Computed values

Task: estimate the PBE result for the (10-10) facet of CaAgP in P-62m (12.2 Å slab).
Answer: E_vac − E_CBM 2.56 eV

Q: What does r²SCAN+rVV10 give for a neutral Au vacancy defect (site 3 of 3) in Au5CuSn6 in P-3m1 (periodic cell with 36 atoms) (remark: doubtful)?
A: The electronic DOS in a window of about ±0.4 eV centered on the Fermi energy is 0.320 states/eV per atom.

Q: What does PBE give for the (111) surface of NaTl-type LiZn in Fd-3m (14.0 Å film) (remark: doubtful)?
A: The electronic DOS in a window of about ±0.2 eV centered on the Fermi energy is 0.344 states/eV per atom.

Task: estimate the vdW-DF-C09 result for a thin (001)-oriented layer of RbBr (rubidium bromide) (~10 Å thick, outermost Rb replaced by K).
Answer: IP 5.69 eV

Q: What does PBE+D3(BJ) give for HfTiS6 in Pm?
A: The average layer-to-layer distance is 8.710 Å.

Q: What does PBE+D3(BJ) give for the (001) surface of MgSn2O5 in Cmcm (10.2 Å film)?
A: The E_vac − E_CBM is 5.43 eV.

Task: estimate the HSE06+D3(BJ)-ATM result for HfSiC2 in Cmc21 (ε_biaxial = +1.5%, strain plane (10-10) in the ordered-cell basis).
Answer: calculated widest gap in the density of states around EF 1.633 eV and calculated energy gap between occupied and unoccupied states 1.633 eV

Task: estimate the PBE0 result for HfO2 in P42/nmc.
Answer: calculated VBM–CBM gap 6.93 eV
In the lab, HfO2 (phase not stated) shows a band gap of 5.9 eV.

Q: What does PBE give for Al on the Si site in Si4GeC3 in P-43m (dopant: Al, 6.25%)?
A: The lattice constant a is 4.695 Å, the ⟨d⟩ from the doped site to its 4 NNs is 2.142 Å and the per-atom volume change ΔV/V0 is 0.602 %.

Task: estimate the PBE result for KLaTi2O6 in I-42m (remark: without LO-TO splitting).
Answer: highest optical phonon frequency at Γ 768 cm⁻¹

Q: What does LDA give for Al5PAs4 in I-4m2 (remark: doubtful)?
A: The me* is 0.32 m0.

Q: What does PBE+D2 give for Zr2FeB2 in P4/mbm?
A: The electronic DOS in a window of about ±0.4 eV centered on the Fermi energy is 0.422 states/eV per atom, the DOS spin polarization near EF is 5.42 % and the largest atomic spin magnetic moment is 0.500 μ_B.

Task: estimate the PBEsol result for the (10-10) facet of lithium-intercalated graphite (LiC6) (11.2 Å slab).
Answer: mean distance to the closest neighbouring atom 1.511 Å, distance between the top and bottom atomic planes of the slab 9.829 Å and shortest nearest-neighbor distance 1.294 Å

Q: What does LDA give for Y on the Lu site in cubic lutetium dihydride (substituted fraction x = 1/8)?
A: The electronic DOS in a window of about ±0.4 eV centered on the Fermi energy is 0.204 states/eV per atom.

Task: estimate the PBE result for the (001) facet of Nb5CN4 in I4/m (6.6 Å slab).
Answer: electronic DOS in a window of about ±0.2 eV centered on the Fermi energy 0.636 states/eV per atom

Q: What does PBEsol give for a neutral vanadium vacancy defect in zircon-type yttrium orthovanadate (36-atom cell, μi = μi(pure element))?
A: The formation energy is 12.23 eV.